Q: What does GGA-PBEsol give for BeCd$_4$S$_4$Se (R3m, #160)?
A: The m$_e$* is 0.13 m0.

Task: estimate the TASK result for Ga$_2$AlN$_2$P (Imm2, #44).
Answer: m$_e$* 0.21 m0

Task: estimate the LDA result for SrCaBiSbO$_6$ (R3, #146).
Answer: m$_e$* 0.55 m0

Task: estimate the r²SCAN result for Na2TaNbO6 (Imm2).
Answer: m$_e$* 0.49 m0

Task: estimate the GGA-PBEsol result for Y$_2$Au$_2$S$_3$O (Pm, #6).
Answer: m$_e$* 0.47 m0

Task: estimate the r²SCAN result for Ga$_6$AsP$_3$Sb$_2$ (P1, #1) (remark: doubtful).
Answer: m$_e$* 0.08 m0

Q: What does GGA-PBEsol give for Li2Al2Se3Te (C2)?
A: The m$_e$* is 0.35 m0.

Task: estimate the GGA-PBEsol result for YSc$_2$Ga$_3$N$_6$ (P$\bar{3}$m1, #164).
Answer: m$_e$* 0.28 m0

Q: What does AM05 give for KGaSnSeS$_3$ (P1, #1)?
A: The m$_e$* is 0.48 m0.

Task: estimate the HSE06 result for LaSc$_2$AlN$_4$ (Pmmm, #47).
Answer: m$_e$* 0.30 m0

Q: What does LDA give for ordered Li$_3$As$_{0.5}$Sb$_{0.5}$ (P$\bar{6}$m2, #187)?
A: The m$_e$* is 0.29 m0.

Q: What does GGA-PBEsol give for Na$_3$AgAu$_2$C$_6$ (C2/m, #12)?
A: The m$_e$* is 0.28 m0.